{"formula": "orthorhombic GaAl4P5", "sg": "No. 44", "xc": "r2SCAN", "gap slope with pressure [meV/GPa]": -20.1, "computed gap slope with log volume [eV]": 1.81, "computed least direct gap slope with log volume [eV]": 1.85, "hydrostatic bulk modulus [GPa]": 90.1}
{"formula": "triclinic C24H20Br2N2O4", "sg": "No. 2", "xc": "r²SCAN+rVV10", "gap slope with pressure [meV/GPa]": -114, "computed gap slope with log volume [eV]": 1.27, "computed least direct gap slope with log volume [eV]": 1.16, "hydrostatic bulk modulus [GPa]": 11.2}
{"formula": "orthorhombic MgZnS2", "sg": "No. 33", "xc": "r2SCAN", "gap slope with pressure [meV/GPa]": 74.1, "computed gap slope with log volume [eV]": -5.06, "computed least direct gap slope with log volume [eV]": -5.06, "hydrostatic bulk modulus [GPa]": 68.3}
{"formula": "C16H14O2", "sg": "P21", "xc": "r²SCAN+rVV10", "gap slope with pressure [meV/GPa]": -136, "computed gap slope with log volume [eV]": 1.55, "computed least direct gap slope with log volume [eV]": 1.56, "hydrostatic bulk modulus [GPa]": 11.4}
{"formula": "trigonal Ca4Bi2O9", "sg": "No. 165", "xc": "r2SCAN", "gap slope with pressure [meV/GPa]": 35.8, "computed gap slope with log volume [eV]": -3.90, "computed least direct gap slope with log volume [eV]": -3.52, "hydrostatic bulk modulus [GPa]": 109}
{"formula": "2H-tantalum(IV) selenide", "experimental value": "TaSe2 (phase not stated): bulk modulus = 44 GPa", "xc": "r²SCAN+rVV10", "gap slope with pressure [meV/GPa]": -31.0, "computed gap slope with log volume [eV]": 1.06, "computed least direct gap slope with log volume [eV]": 0.46, "log moment slope with log volume": 0.89, "hydrostatic bulk modulus [GPa]": 34.2}
{"formula": "BiTiTeO6", "sg": "P-31c", "xc": "r2SCAN", "gap slope with pressure [meV/GPa]": 0.7, "computed gap slope with log volume [eV]": -0.10, "computed least direct gap slope with log volume [eV]": 0.03, "log moment slope with log volume": 0.04, "hydrostatic bulk modulus [GPa]": 132}
{"formula": "rhombohedral Ni2Fe3Cr(PO4)6", "sg": "No. 146", "xc": "r²SCAN+U", "gap slope with pressure [meV/GPa]": 26.1, "computed gap slope with log volume [eV]": -3.71, "computed least direct gap slope with log volume [eV]": -3.71, "log moment slope with log volume": 0.24, "hydrostatic bulk modulus [GPa]": 142}
{"formula": "InGaSnF6", "sg": "P3m1", "xc": "r²SCAN+rVV10", "gap slope with pressure [meV/GPa]": -276, "computed gap slope with log volume [eV]": 4.74, "computed least direct gap slope with log volume [eV]": 3.74, "hydrostatic bulk modulus [GPa]": 17.2}
{"formula": "monoclinic Mn(CO3)(SO4)", "sg": "No. 11", "xc": "r²SCAN+U+rVV10", "gap slope with pressure [meV/GPa]": 55.0, "computed gap slope with log volume [eV]": -2.01, "computed least direct gap slope with log volume [eV]": -2.25, "log moment slope with log volume": 0.38, "hydrostatic bulk modulus [GPa]": 36.5}
{"formula": "orthorhombic lithium superoxide", "xc": "r2SCAN", "gap slope with pressure [meV/GPa]": -27.4, "computed gap slope with log volume [eV]": 1.36, "computed least direct gap slope with log volume [eV]": 0.85, "log moment slope with log volume": 0.92, "hydrostatic bulk modulus [GPa]": 49.6}
{"formula": "tetragonal AgMg2InSe4", "sg": "No. 121", "xc": "r²SCAN+rVV10", "gap slope with pressure [meV/GPa]": 53.0, "computed gap slope with log volume [eV]": -2.76, "computed least direct gap slope with log volume [eV]": -2.76, "hydrostatic bulk modulus [GPa]": 52.0}